DFT results

- LaCeI4 (space group P2/m): r²SCAN+rVV10 volume 39.8 Å³/atom
- Rh4Ir2Pd (space group R-3m): r2SCAN absorption of a small sphere in water (400 to 700 nm) 7.1 μm²/μm³, absorption of a small sphere in water (700 to 1350 nm) 1.5 μm²/μm³
- V12MoGe3 (space group Pmmm): r2SCAN electrons per atom (filled shells, V 3d) 4.0, band centre from the Fermi level (filled shells, V 3d) -1.56 eV, electrons per atom (filled shells, Mo 4d) 5.4, band centre from the Fermi level (filled shells, Mo 4d) -2.40 eV, electrons per atom (filled shells, Ge 4s) 1.3, band centre from the Fermi level (filled shells, Ge 4s) -9.67 eV
- Zr2Ni6Ge (space group P-3m1): r2SCAN mean Bader basin volume (Zr) 13.3 Å³, mean Bader basin volume (Ni) 13.0 Å³, mean Bader basin volume (Ge) 14.6 Å³